DFT results

Task: estimate the MEAM (force field) result for wurtzite aluminum nitride(112̄0) (6.3 Å slab).
Answer: surface energy γ 1.78 J m⁻²

Q: What does PBEsol give for the (11-20) surface of BAlAsSb in R3m (7.8 Å film) (remark: doubtful: it includes the strain energy of another functional's geometry)?
A: The surface energy γ is 0.82 J m⁻².

Q: What does PBEsol give for a (100) film of AlCu (about 9 Å thick, with Pt for the outermost Al) (remark: doubtful)?
A: The electronic density of states near the Fermi level (within about 0.2 eV) is 0.314 states/eV per atom.

Q: What does r2SCAN give for MgFeF4 in Cmmm?
A: The V/N is 11.5 Å3/atom.

Task: estimate the HSE06 result for tetragonal AgNSr in P4₂/mmc.
Answer: calculated largest eigenvalue gap in the neighborhood of the Fermi level 1.004 eV and calculated E_LUMO − E_HOMO 1.004 eV

Task: estimate the PBEsol result for the v(Pd)× defect in tetragonal H₄K₂Pd in I4/mmm (35-site supercell) (remark: doubtful: the average over energy may be far from the value at the Fermi level itself, and can even change the other way).
Answer: electronic density of states near the Fermi level (within about 0.4 eV) 0.195 states/eV per atom

Task: estimate the AM05 result for monoclinic Cd₂HgMgSe₄ in Cm.
Answer: orientationally averaged effective hole mass (harmonic average) 0.201 m_0

Task: estimate the PBEsol result for the Ge(Si) defect in rhombohedral Li₂Si in R3̄m (on 1 of 8 sublattice sites).
Answer: substitution energy E_sub -0.33 eV